Calculated properties

At the r2SCAN+rVV10 level, a Cl atom (bonded to Ge of the surface) of the adsorbed product of the step TiCl4 → TiCl3* + Cl* on bare (100)-oriented germanium surface with asymmetric dimers in a primitive (2×2) pattern (coverage 0.78 per nm²) (remark: the product may have lower forms) shows an adsorbate–surface Cl–Ge bond length of 2.19 angstrom and a height z (z = 0 at the top heavy atom of the adsorbate-free surface) of 1.5 angstrom. At the r2SCAN+rVV10 level, a Cl atom (bonded to Ge, and to Si of the surface) of intact adsorbed GeCl4 on bare Pnma-NiSi(010) (shortest cell edge along b) (coverage 0.89 per nm²) (remark: the thin slab distorts; the surface is metastable, as it has a lower form; partly dissociated, with a bond stretched by over 18%; at best metastable, as a reacted form is lower) shows a Cl–Ge bond length of 2.48 angstrom, an adsorbate–surface Cl–Si bond length of 2.23 angstrom and a height z (z = 0 at the top heavy atom of the adsorbate-free surface) of 2.0 angstrom.